{"compound": "Ba₈Sb₅Te", "space_group": "I4̄, #82", "system": "neutral Te_{Sb} defect (site 1 of 2), cell size N_atoms = 28", "method": "OFR2", "remark": "doubtful: the average over energy may be far from the value at the Fermi level itself, and can even change the other way", "density of states within about 0.4 eV of the Fermi energy [states/eV per atom]": 0.640}